First-principles data

Q: What does GGA-PBEsol give for Cu4Mg5Pd [P4/mmm]?
A: The formation energy from the elements is -0.19 eV atom⁻¹.

Q: What does r²SCAN give for Au substituting for Ag (AuAg) (site 3 of 4) in Ag7Al [Pmmm] (1 in 28)?
A: The lattice constant a is 2.923 Å, the length of lattice vector b is 5.843 Å, the c lattice constant is 7.970 Å, the average nearest-neighbor distance at the 12-coordinate dopant site is 2.903 Å and the relative variation of the volume per atom is 0.048 %.

Q: What does HSE give for Ba3O9PbZr2 [P-3m1]?
A: The formation energy from the elements is -2.90 eV atom⁻¹.

Task: estimate the GGA-PBEsol result for Cu substituting for Rh in HfRhCoIn [I-4m2] (1 in 8).
Answer: lattice constant a 4.446 Å, c lattice constant 6.307 Å, average nearest-neighbor distance at the 8-coordinate dopant site 2.701 Å and relative variation of the volume per atom -0.404 %

Q: What does mBEEF give for a (001)-oriented surface of Al4FeY [Pmma] (13.3 Å film)?
A: The mean density of states in a window of roughly ±0.2 eV centred on E_F is 0.528 states/eV per atom.

Q: What does PET-OMat-S+D3(BJ) (machine-learned potential) give for AuGaTe2 [I-42d]?
A: The C44 is 26.02 GPa, the Γ-point frequency of the computational cell's topmost phonon branch is 197.3 cm^-1, the polycrystalline Poisson's ratio ν (Hill average) is 0.337, the longitudinal wave speed c_L in a polycrystal is 3.286 km/s, the transverse sound velocity v_t of the polycrystalline aggregate is 1.630 km/s and the Debye temperature Θ_D from the average sound velocity is 175.5 K.

Q: What does vdW-DF2 give for a (010) film of FeCo5 (about 10 Å thick, with Ni for the outermost Co)?
A: The magnetic moment is 1.46 μB per atom.

Task: estimate the GGA-PBEsol result for Hf substituting for Zr (HfZr) (site 2 of 3) in N7NbTi3Zr3 [R3m] (16.7% Hf).
Answer: mean density of states in a window of roughly ±0.4 eV centred on E_F 0.387 states/eV per atom

Q: What does EAM (force field) give for a (100)-oriented surface of Fe2Ni5 [C2/m] (15.0 Å film)?
A: The surface energy γ is 1.99 J/m2.

Task: estimate the GGA-PBEsol result for NbW2 [P21/m].
Answer: mean density of states in a window of roughly ±0.4 eV centred on E_F 0.455 states/eV per atom, G_H 117.8 GPa, VRH Young's modulus 309.0 GPa, polycrystalline Poisson's ratio ν (Hill average) 0.311, longitudinal wave speed c_L in a polycrystal 5.229 km/s and transverse sound velocity v_t of the polycrystalline aggregate 2.737 km/s

Q: What does HISS give for NaCl-type plutonium bismuthide (remark: not the ground state)?
A: The computed bandgap is 0.00 eV.

Q: What does HSE give for Ga substituting for Si (site 2 of 2) in CaZrMn4Si4 [P4/mmm] (1 in 16) (remark: doubtful: the average over energy may be far from the value at the Fermi level itself, and can even change the other way)?
A: The electron spin polarization in an energy window around E_F is -24.12 %.

Q: What does r²SCAN give for ordered ZrIn0.5Al0.5 [P4/mmm]?
A: The atomic volume is 20.6 A^3/atom.

Task: estimate the HSE result for InTa4 [I4/m].
Answer: computed bandgap 0.00 eV

Task: estimate the r²SCAN result for Au10Pd3W2Zn [Amm2].
Answer: mean density of states in a window of roughly ±0.4 eV centred on E_F 0.625 states/eV per atom and alloy formation enthalpy from the Fmmm parent compounds WAu5Pd2 and WAu5Zn2 -8.570 meV/atom

Task: estimate the MACE-MPA-0 (machine-learned potential) result for O3SrTc [C2/m].
Answer: atomic volume 15.8 A^3/atom

Q: What does HSE12s give for C2Ge3Si4Sn [Cm]?
A: The mean density of states in a window of roughly ±0.4 eV centred on E_F is 0.115 states/eV per atom.

Task: estimate the r²SCAN result for a (010)-oriented surface of AgInMgSe3 [Cm] (8.5 Å film).
Answer: computed minimum direct energy gap 1.846 eV

Task: estimate the PET-OMat-S (machine-learned potential) result for a neutral Ga interstitial (Ga(i)) in CaGaGePd2 [P4/nmm] (30-atom cell, from the pure elements).
Answer: energy of formation 1.50 eV

Task: estimate the HISS result for a nanosheet of lead monoxide [P63mc] (2 layers).
Answer: computed bandgap 3.20 eV
As measured, bulk PbO (phase not stated) has a band gap of 2.8 eV.

Q: What does PET-OMat-S (machine-learned potential) give for Ir substituting for Si (IrSi) in iron disilicide [P4/mmm] (1 in 16)?
A: The substitution energy is 0.58 eV.

Task: estimate the PET-OMat-S (machine-learned potential) result for a (110)-oriented surface of Au3Pd2Sn2 [C2/m] (9.8 Å film).
Answer: surface energy γ 0.62 J/m2

Q: What does r²SCAN give for the neutral Ga vacancy (VGa) (10-fold site) in Ga4Mg7 [P-6m2] (33-atom cell)?
A: The mean density of states in a window of roughly ±0.4 eV centred on E_F is 0.299 states/eV per atom.

Q: What does r²SCAN give for a (010)-oriented surface of BaPb4Se5 [Immm] (12.4 Å film)?
A: The electron affinity χ is 2.88 eV.

Q: What does r²SCAN+rVV10 give for V substituting for Hf (site 1 of 2) in HfTa2WC4 [R3m] (25% V)?
A: The mean density of states in a window of roughly ±0.4 eV centred on E_F is 0.328 states/eV per atom.

Q: What does HSEsol give for a (010)-oriented surface of Cd3PbSe2Te2 [Amm2] (5.0 Å film)?
A: The ionization potential (IP) is 5.52 eV.

Q: What does GGA-PBEsol give for a (010)-oriented surface of ordered CdS0.75Se0.25 [C2/m] (9.6 Å film)?
A: The work function is 4.97 eV.

Q: What does GGA-PBEsol give for a (11-20)-oriented surface of Al2CoCuNi [P3m1] (3.9 Å film)?
A: The work function is 4.52 eV.

Q: What does SevenNet-0 (machine-learned potential) give for Si substituting for Sn (SiSn) in hexagonal Mn3Sn [P63/mmc] (1 in 6)?
A: The substitution energy is -1.46 eV.

Q: What does PET-OMat-S (machine-learned potential) give for the (010) surface of Ni3AgSn2Bi [Cm] (10.4 Å film)?
A: The surface energy γ is 0.85 J/m2.

Task: estimate the rMS-RPBEl result for the neutral Ta vacancy (VTa) (site 1 of 2) in NbSi8Ta2W [P2/m] (24-atom cell).
Answer: mean density of states in a window of roughly ±0.4 eV centred on E_F 0.324 states/eV per atom

Q: What does HSE give for Fe3Ga3HfIrRh2Ti2 [Cm]?
A: The alloy formation enthalpy from the Imm2 parent compounds HfTi2Fe3Rh3Ga3 and HfTi2Fe3Ir3Ga3 is -1.297 meV/atom.